When S1 Sc4 Te5 (P-1, No. 2) is calculated with HSE06, the formation enthalpy is -1.5 eV atom⁻¹.

When Ni3 Pd1 Pt4 Si4 (I-42m, No. 121) is calculated with PBEsol, the formation enthalpy is -0.7 eV atom⁻¹.

When Au5 Sn1 (C2, No. 5) is calculated with MACE-MPA-0 (machine-learned potential), the formation enthalpy is 0.0 eV atom⁻¹. Experiment gives Au5 Sn1 (ζ′, hcp, R32) a formation enthalpy of -34.8 kJ/mol.

When Co1 Cu2 (P-62m, No. 189) is calculated with HSE06, the formation enthalpy is 0.1 eV atom⁻¹.

When As2 Hf1 Si2 Zr1 (P4mm, No. 99) is calculated with vdW-DF-cx, the formation enthalpy is -0.8 eV atom⁻¹.

When Zr2NS (P63/mmc) is calculated with rSCAN (remark: doubtful: it includes the strain energy of another functional's geometry), the formation enthalpy is -1.9 eV atom⁻¹.

When Hf2 Nb2 Si4 Ta1 Ti1 (P2/m, No. 10) is calculated with PET-OMat-S (machine-learned potential), the formation enthalpy is -0.7 eV atom⁻¹.

We ran r2SCAN on Cd1 Se1 Sn4 Te4 (I4mm, No. 107) and found that its formation enthalpy is -0.3 eV atom⁻¹.

When Ca1 S2 Se2 Zn3 (Amm2, No. 38) is calculated with r2SCAN, the formation enthalpy is -1.2 eV atom⁻¹.

When Al1 Cu1 Fe1 (P4/nmm, No. 129) is calculated with r2SCAN, the formation enthalpy is -0.2 eV atom⁻¹.

When C3 Si2 Zr1 (I-4m2, No. 119) is calculated with PET-OMAD-S (machine-learned potential), the formation enthalpy is 0.0 eV atom⁻¹.

We ran PET-OMAD-S (machine-learned potential) on Hg1 P2 (I4_122, No. 98) and found that its formation enthalpy is 0.0 eV atom⁻¹.